Simulation summary

Interstitial Pt in B4C (space group Cm) was studied in hybrid DFT (HSE06), where its distance between Pt and its nearest neighbor B in the +2 charge state equals 1.97 Å, its distance between Pt and its nearest neighbor B in the +1 charge state equals 1.96 Å, its distance between Pt and its nearest neighbor B in the 0 charge state equals 2.01 Å and its distance between Pt and its nearest neighbor B in the -2 charge state equals 1.99 Å.